Computed values

| compound | symmetry | method | remark | result |
|---|---|---|---|---|
| Hg₂Mg₂SeTe₃ | #6 | SevenNet-0 (machine-learned potential) | without LO-TO splitting | ω_max(Γ) 255 cm-1 |
| SrTi2Si2 | P-3m1 | GGA-PBE | - | average volume per atom 24 A^3/atom |